Calculated properties

We ran CCSD(T)//ωB97X-D3(BJ) on the dissociative attachment process e + TeOF2 → O + TeF2⁻ in the gas phase (remark: not checked against measurements) and found that its thermochemical reaction threshold ΔE(0 K) is 2.28 eV.
We ran r2SCAN-D4//ωB97X-D3(BJ) on the gas-phase dissociative ionization e⁻ + SiEt(OMe)2 → Si(OMe)2⁺ + C2H5 + 2 e⁻ (remark: not checked against measurements) and found that its thermochemical reaction threshold ΔE(0 K) is 9.86 eV.
We ran PBE0-D3(BJ)//ωB97X-D3(BJ) on the gas-phase dissociative electron attachment e⁻ + W(O)Me → WO + CH3⁻ (remark: not checked against measurements; a ground state's spin is unsure) and found that its thermochemical reaction threshold ΔE(0 K) is 2.99 eV.
When the gas-phase dissociative ionization e⁻ + Zn(NMe2) → Zn + NMe2⁺ + 2 e⁻ is calculated with PBE0-D3(BJ)//ωB97X-D3(BJ) (remark: not checked against measurements; a ground state's spin is unsure; the ion is taken intact, though it has a lower isomer), the thermochemical reaction threshold ΔE(0 K) is 9.05 eV.
When the gas-phase electron-impact dissociative ionization e + IrHF2 → IrHF⁺ + F + 2e is calculated with PBE0-D3(BJ)//ωB97X-D3(BJ) (remark: not checked against measurements), the thermochemical reaction threshold ΔE(0 K) is 14.06 eV.
We ran r2SCAN-D4//ωB97X-D3(BJ) on the gas-phase dissociative ionization e⁻ + Ca(O2CH) → Ca⁺ + O2CH + 2 e⁻ (remark: not checked against measurements) and found that its thermochemical reaction threshold ΔE(0 K) is 10.64 eV.
We ran r2SCAN-D4//ωB97X-D3(BJ) on ion-pair production in the gas phase (e + BF(NH3) → B(NH3)⁺ + F⁻ + e) (remark: not checked against measurements) and found that its thermochemical reaction threshold ΔE(0 K) is 9.96 eV.
We ran r2SCAN-D4//ωB97X-D3(BJ) on the gas-phase dissociative ionization e⁻ + Si(tBu)Cl3 → Si(tBu)Cl2 + Cl⁺ + 2 e⁻ (remark: not checked against measurements) and found that its thermochemical reaction threshold ΔE(0 K) is 17.70 eV.